First-principles data

With r2SCAN, we obtain for an O atom (bonded to 2 Ga and 1 Zn; 3.29 Å from the defect) at an O vacancy (charge +2; the missing O was bonded to 1 Ga and 2 Zn; nearest metals Zn at 1.8 Å, Ga at 1.9 Å, Zn at 2.2 Å, Ga at 3.1 Å and Zn at 3.4 Å) in amorphous gallium zinc oxide with an atomic Ga:Zn ratio of 1:2 (remark: not checked against measurements; a learned potential made the glass; includes a lasting rearrangement of the glass; without the cell's charged background, about 0.2 eV higher per unit of positive charge; with the core hole its sign may differ) an initial-state O 1s binding-energy shift (relative to its element's mean in the defect-free film) of 0.17 eV and an initial-state O 1s binding-energy shift (relative to the same atom without the defect) of -0.13 eV.

With r2SCAN, we obtain for an O atom (bonded to 3 Ga; 3.16 Å from the defect) at interstitial H (charge +1; as a hydroxyl; nearest metals Ga at 2.3 Å, Ga at 2.4 Å, Ga at 2.7 Å, Ga at 2.7 Å and Ga at 3.0 Å) in Ga2O3 in the amorphous phase (remark: not checked against measurements; a learned potential made the glass; without the cell's charged background, about 0.2 eV higher per unit of positive charge; with the core hole its sign may differ) an initial-state O 1s binding-energy shift (relative to its element's mean in the defect-free film) of 0.04 eV and an initial-state O 1s binding-energy shift (relative to the same atom without the defect) of 0.29 eV.

Calculations on an O atom (bonded to 4 In; 3.41 Å from the defect) at an O vacancy with one H 2.5 Å away (charge -1; as H on metal; the missing O was bonded to 3 In; the metals nearest to the vacant site are In at 1.7 Å, In at 2.0 Å, In at 2.5 Å, In at 3.3 Å and In at 4.0 Å) in In2O3 in the amorphous phase with r2SCAN (remark: not checked against measurements; a learned potential made the glass; it may ionize in a larger cell; metals trap two of the electrons, and in HSE06 such forms are almost never as stable as charge +1; without the cell's charged background, about 0.2 eV higher per unit of positive charge; with the core hole its sign may differ) yield an initial-state O 1s binding-energy shift (relative to its element's mean in the defect-free film) of -0.43 eV and an initial-state O 1s binding-energy shift (relative to the same atom without the defect) of -0.06 eV.

Calculations on an O atom (neighbours Ga at 1.88 Å (which has 4 O), Ga at 1.89 Å (4 O), Ga at 1.91 Å (4 O)) in amorphous gallium zinc oxide with an atomic Ga:Zn ratio of 5:1 (quenched sample no. 5, free of defects) with r2SCAN (remark: not checked against measurements; a learned potential made the glass) yield an initial-state O 1s binding-energy shift (relative to its element's mean in the defect-free film) of 0.61 eV.

Calculations on an O atom (bonded to 3 Ga and 1 Zn; 3.43 Å from the defect) at interstitial H (charge +1; as a hydroxyl; nearest metals Ga at 2.4 Å, Ga at 2.4 Å, Zn at 2.5 Å, Zn at 2.6 Å and Zn at 2.9 Å) in amorphous gallium zinc oxide with an atomic Ga:Zn ratio of 1:1 with r2SCAN (remark: not checked against measurements; a learned potential made the glass; without the cell's charged background, about 0.2 eV higher per unit of positive charge; with the core hole its sign may differ) yield an initial-state O 1s binding-energy shift (relative to its element's mean in the defect-free film) of -0.03 eV and an initial-state O 1s binding-energy shift (relative to the same atom without the defect) of 0.12 eV.

Calculations on an O atom (bonded to 1 In, 1 Ga and 2 Zn; 2.89 Å from the defect) at an O vacancy holding one H (charge +1; as H on metal; the missing O was bonded to 3 In and 1 Zn; nearest metals In at 2.0 Å, Zn at 2.3 Å, In at 2.4 Å, In at 2.5 Å and Zn at 2.8 Å) in amorphous In-Ga-Zn oxide (In:Ga:Zn = 2:1:3) with r2SCAN (remark: not checked against measurements; a learned potential made the glass; without the cell's charged background, about 0.2 eV higher per unit of positive charge; with the core hole its sign may differ) yield an initial-state O 1s binding-energy shift (relative to its element's mean in the defect-free film) of 0.99 eV and an initial-state O 1s binding-energy shift (relative to the same atom without the defect) of 0.27 eV.

With r2SCAN, we obtain for an O atom (bonded to 3 Ga; 3.48 Å from the defect) at an O vacancy with one H 2.5 Å away (charge -1; as H on metal; the missing O was bonded to 3 In; the metals nearest to the vacant site are In at 1.6 Å, In at 1.9 Å, In at 2.2 Å, Ga at 3.2 Å and In at 3.5 Å) in amorphous indium gallium oxide with an atomic In:Ga ratio of 1:1 (remark: not checked against measurements; a learned potential made the glass; metals trap two of the electrons, and in HSE06 such forms are almost never as stable as charge +1; without the cell's charged background, about 0.2 eV higher per unit of positive charge; with the core hole its sign may differ) an initial-state O 1s binding-energy shift (relative to its element's mean in the defect-free film) of 0.68 eV and an initial-state O 1s binding-energy shift (relative to the same atom without the defect) of 0.12 eV.

Calculations on an O atom (bonded to 3 In and 1 Zn; 3.99 Å from the defect) at an O vacancy with one H 4.3 Å away (charge +1; as H on metal; the missing O was bonded to 3 Ga and 1 Zn; the metals nearest to the vacant site are Ga at 2.1 Å, Zn at 2.2 Å, Ga at 2.4 Å, Ga at 2.5 Å and Ga at 3.1 Å) in amorphous InGaZnO4 with a low mass density of 5.53 g cm⁻³ with r2SCAN (remark: not checked against measurements; a learned potential made the glass; the structure isn't a minimum in HSE06; without the cell's charged background, about 0.2 eV higher per unit of positive charge; with the core hole its sign may differ) yield an initial-state O 1s binding-energy shift (relative to its element's mean in the defect-free film) of 0.06 eV and an initial-state O 1s binding-energy shift (relative to the same atom without the defect) of -0.03 eV.

With r2SCAN, we obtain for an O atom (bonded to 4 In; 2.90 Å from the defect) at an O vacancy (charge 0; the missing O was bonded to 3 In and 1 Ga; nearest metals Ga at 1.7 Å, In at 1.9 Å, In at 2.4 Å, In at 2.9 Å and In at 3.5 Å) in amorphous In-Ga-Zn oxide (In:Ga:Zn = 10:1:1) (remark: not checked against measurements; a learned potential made the glass; with the core hole its sign may differ) an initial-state O 1s binding-energy shift (relative to its element's mean in the defect-free film) of 0.30 eV and an initial-state O 1s binding-energy shift (relative to the same atom without the defect) of 0.05 eV.

With r2SCAN, we obtain for an O atom (bonded to 4 Zn; 3.50 Å from the defect) at an O vacancy with one H 2.4 Å away (charge -1; as H on metal; the missing O was bonded to 2 In and 2 Zn; the metals nearest to the vacant site are In at 1.8 Å, Zn at 2.2 Å, In at 2.4 Å, Zn at 2.4 Å and Zn at 3.5 Å) in amorphous indium zinc oxide with an atomic In:Zn ratio of 1:2 (remark: not checked against measurements; a learned potential made the glass; it may ionize in a larger cell; metals trap two of the electrons, and in HSE06 such forms are almost never as stable as charge +1; without the cell's charged background, about 0.2 eV higher per unit of positive charge; with the core hole its sign may differ) an initial-state O 1s binding-energy shift (relative to its element's mean in the defect-free film) of 0.04 eV and an initial-state O 1s binding-energy shift (relative to the same atom without the defect) of 0.12 eV.

Calculations on an O atom (bonded to 3 In and 1 Zn; to 4 In and 1 Zn without the defect; 3.33 Å from the defect) at an O vacancy holding two H (charge +2; as one H on metal and a hydroxyl; the missing O was bonded to 2 In and 2 Zn; nearest metals In at 1.9 Å, Zn at 2.1 Å, Zn at 2.2 Å, In at 2.6 Å and Zn at 3.7 Å) in In-Ga-Zn oxide (amorphous, 5:1:3 metal atomic ratio) with r2SCAN (remark: not checked against measurements; a learned potential made the glass; without the cell's charged background, about 0.2 eV higher per unit of positive charge; with the core hole its sign may differ) yield an initial-state O 1s binding-energy shift (relative to its element's mean in the defect-free film) of -0.01 eV and an initial-state O 1s binding-energy shift (relative to the same atom without the defect) of 0.19 eV.

With r2SCAN, we obtain for an O atom (bonded to 1 In and 3 Zn; 3.59 Å from the defect) at an O vacancy holding two H (charge +2; as one H on metal and a hydroxyl; the missing O was bonded to 4 Zn; nearest metals Zn at 1.9 Å, Zn at 2.0 Å, Zn at 2.2 Å, Zn at 2.4 Å and Zn at 2.7 Å) in amorphous indium zinc oxide with an atomic In:Zn ratio of 1:5 (remark: not checked against measurements; a learned potential made the glass; without the cell's charged background, about 0.2 eV higher per unit of positive charge; with the core hole its sign may differ) an initial-state O 1s binding-energy shift (relative to its element's mean in the defect-free film) of 0.24 eV and an initial-state O 1s binding-energy shift (relative to the same atom without the defect) of 0.11 eV.